With AM05, we obtain for BaBiSbB2O7 [R3] (remark: doubtful: it includes the strain energy of another functional's geometry) an alloy formation enthalpy from the R32 parent compounds BaSb2B2O7 and BaBi2B2O7 of 0.452 meV atom⁻¹.